Simulation summary

| crystal | symmetry | method | Sommerfeld coefficient γ in r2SCAN, with any correction for spin-orbit coupling [mJ/(mol K²)] |
|---|---|---|---|
| O2S2Sc3 | P-6m2 | r2SCAN with the coupling to phonons | 5.23 |